Simulation summary

HgPb3Sn2Te6 (space group C2/m) by PET-OMAD-S (machine-learned potential) => E_form -0.3 eV per atom
ordered PbS0.6Se0.4 (space group R-3m), uniaxially strained by -4.5% along [0001], zero transverse strain by CAM-B3LYP => calculated electronic band gap 2.7 eV
Hg3S2Se (space group Cmc21) by hybrid DFT (HSE06) => calculated direct band gap 0.251 eV
LaOsH6 (space group R-3m) by DFT (PBEsol) => lowest q = 0 optical phonon frequency ν_opt (minus sign if imaginary) -995.0 1/cm
ordered CdGe0.5Si0.5As2 (space group I-4), at 3 GPa by DFT (PBEsol) => lowest q = 0 optical phonon frequency ν_opt (minus sign if imaginary) 35.57 1/cm
LaPd4Zn (space group Cmmm) by DFT (r2SCAN) => E_form -0.8 eV per atom
MgCdZn2S4 (space group I-42m) by r²SCAN+D3(BJ)-ATM => E_form -1.1 eV per atom
2H-WSe2 (space group P63/mmc) by DFT (LDA) => calculated direct band gap 1.619 eV; vs observed: smallest direct gap = 1.78 eV (2H, single crystal, 117 K, A exciton series limit, n = 2 to 5, thickness above 200 nm, exciton absorption series)
ordered Ge0.5Si4.5C (space group Pmm2) by hybrid DFT (HSE06) => average volume per atom 16 Å³ per atom
Ra2MgF6 (space group I4/mmm) by OFR2 => average volume per atom 15 Å³ per atom
MoRu (space group Pmma) by DFT (PBEsol) (remark: without LO-TO splitting) => maximum zone-center phonon frequency (no LO-TO splitting) 216 1/cm
N2H8AtCl (space group F-43m) by MS1 => me* 0.32 mₑ
ordered CuS0.25Se0.25Te0.5 (space group P3m1), (10-10) in-plane biaxial strain of +1% by DFT (PBEsol) (remark: without LO-TO splitting) => maximum zone-center phonon frequency (no LO-TO splitting) 285 1/cm
Na2AsF5 (space group I4mm) by DFT (r2SCAN) => calculated direct band gap 5.980 eV
YAgSSe (space group Cmm2) by PET-OMat-S (machine-learned potential) => bulk modulus B0 58 GPa
RbK2ReO4 (space group I-4), (001) in-plane biaxial strain of +1.6% by r²SCAN+rVV10 => energy relative to the unstrained structure 2.453 meV/atom, average in-plane stress (tensile positive) 1.302 GPa
Ge2PtS2Te (space group P3m1) by OFR2 => DOS near EF (about ±0.2 eV) 0.596 states/eV per atom
ordered AlGaTe0.5S0.5Se2 (space group Pm) by HSE06+D3(BJ) => E_form -0.8 eV per atom
AuCuGa2Se4 (space group I-4) by SCAN+rVV10 => E_form -0.4 eV per atom
A15 V3Au, (001) in-plane biaxial strain of -1.2% by hybrid DFT (HSE06) => energy relative to the unstrained structure 6.628 meV/atom, average in-plane stress (tensile positive) -6.501 GPa
pyrochlore-type Sc2Si2O7, (111) in-plane biaxial strain of -1% by r²SCAN+D3(BJ)-ATM => lowest q = 0 optical phonon frequency ν_opt (minus sign if imaginary) 21.96 1/cm, ε∞ (isotropic average) 4.097, static refractive index n(0) averaged over directions 2.024, optical birefringence (extraordinary minus ordinary) 0.002; vs observed: unstrained Sc2Si2O7 (C2/m): refractive index = 1.785 (at 589 nm, middle principal value)
KSr2NSe (space group P4/mmm) by PET-OMAD-S (machine-learned potential) => bulk modulus B0 38 GPa
TiPt2Ag (space group I4/mmm) by DFT (r2SCAN) => DOS near EF (about ±0.2 eV) 0.431 states/eV per atom, average vF 4.924 10⁵ m/s, free-carrier plasma energy averaged over all directions 4.561 eV, bare in-plane plasma frequency ωp,ab 3.953 eV, unscreened plasma frequency along c 5.583 eV, product of resistivity and electron mean free path, averaged over directions 13.28 10⁻¹⁶ Ω m²
AgBS2 (space group I-42d), (001) in-plane biaxial strain of -2% by M06-HF => calculated direct band gap 7.919 eV
Cu10CoNi (space group I4/mmm) by PBEsol+DMFT => calculated electronic band gap 0.0 eV
B2 KH by r²SCAN+D4 => ε∞ (isotropic average) 2.909, static refractive index n(0) averaged over directions 1.706, optical birefringence (extraordinary minus ordinary) 0.000; vs observed: KH (cubic, Fm-3m): refractive index = 1.453 (at 589 nm)
PdNiGe (space group P4/nmm), (110) in-plane biaxial strain of -0.75% by HSE12s => DOS near EF (about ±0.2 eV) 0.128 states/eV per atom, energy relative to the unstrained structure 1.613 meV/atom, average in-plane stress (tensile positive) -2.683 GPa
β-SnTe, under uniaxial strain of -1.5% in the [001] direction by DFT (PBEsol) => lowest q = 0 optical phonon frequency ν_opt (minus sign if imaginary) 30.17 1/cm
MoRu2Ni (space group P-6m2), at 1.5 GPa by r²SCAN+rVV10 => DOS near EF (about ±0.2 eV) 1.242 states/eV per atom, average vF 3.260 10⁵ m/s
ScCuSe2 (space group C2/m) by hybrid DFT (HSE06) => calculated direct band gap 1.640 eV
AlW2Ti (space group Imm2) by DFT (PBEsol) => DOS near EF (about ±0.4 eV) 0.700 states/eV per atom, maximum phonon frequency at Γ (simulation cell) 342.3 1/cm
ZrPt2Zn (space group P4/mmm) by SevenNet-0 (machine-learned potential) => E_form -0.8 eV per atom